{"formula": "In2As4N3Sb3", "sg": "P3m1, no. 156", "xc": "r2SCAN+rVV10", "density [g/cm³]": 6.241, "mean distance to the nearest neighbour [Å]": 2.264, "lattice constant a [Å]": 3.200, "lattice constant c [Å]": 28.09, "mean distance from the As site to its first shell of neighbours [Å]": 2.742}